First-principles data

LDA predicts that CsCl (110) (space group Pm3̄m) (14.0 Å film) has an ionisation energy of 5.68 eV. Measurements on CsCl (Pm-3m) find an ionisation energy of 7.71 eV (photoelectric threshold).

PW91 predicts that the (010) surface of Pb5S3Se2 (space group Immm) (9.2 Å film) has a theoretical band-gap energy of 0.95 eV.

GGA-PBE gives zinc-blende GaP an a-axis length of 5.503 Å, a calculated density of 4.013 g/cm^3, an average distance from each atom to its closest neighbor of 2.383 Å and an average distance from P to its 4 nearest neighbors of 2.383 Å. Measurements on GaP (F-43m) find a = 5.45 Å (zincblende, 300 K) and a density of 4.138 g/cm³ (zinc blende).

GGA-PBE predicts that GeSi₅ (space group C2/m) has an isotropic shear modulus μ (Hill approximation) of 60.11 GPa, a Young's modulus E in the Hill approximation of 145.6 GPa, a Voigt-Reuss-Hill Poisson ratio ν_VRH of 0.211, a hardness (Vickers, empirical estimate) of 9.077 GPa, a polycrystalline P-wave velocity of 7.633 km s⁻¹ and a polycrystalline transverse sound velocity of 4.620 km s⁻¹.